{"formula": "5-atom Sb cluster on Ru(0001) covered by a full monolayer of H in fcc hollow sites", "case": "minimum-energy configuration found, non-reacted with the surface", "xc": "RPBE", "remark": "the same calculation in r2SCAN+rVV10 missed its lab check; includes the adatoms' reaction with the surface's H; a larger cell may hold a lower, longer shape", "binding energy per atom relative to isolated adatoms (positive = bound) [eV]": -0.18, "single-atom removal energy, referenced to an isolated adatom on the surface [eV]": -0.36}
{"formula": "clean (110) facet of InAs", "case": "etch step Br2(g) → Br (on 1 As) + Br (on 1 In) (Br2 breaking its Br-Br bond), 1.57 nm² slab model", "xc": "r2SCAN+rVV10", "ΔZPE for reactant adsorption [eV]": 0.01, "ΔZPE of reaction, from isolated reactants to product [eV]": 0.02}